First-principles data

When Li2SiTe3 (space group Cmc21) is calculated with HSE, the calculated minimum direct band gap is 2.31 eV, the calculated band gap in the presence of spin-orbit coupling is 1.83 eV, the theoretical density is 3.95 g/cm³ and the decomposition energy (negative if stable) is 17 meV/atom.
We ran r²SCAN+rVV10 on K4CaI6 (space group R-3c) and found that its mean atomic volume is 41.5 A^3/atom.
We ran r²SCAN on BiV3O9 (space group C2/m) and found that its formation energy from the elements is -2.27 eV per atom.
When the (120) surface of CrPa2O8 (space group P-1) (no spin) is calculated with r²SCAN, the E_surf is 0.52 J/m2.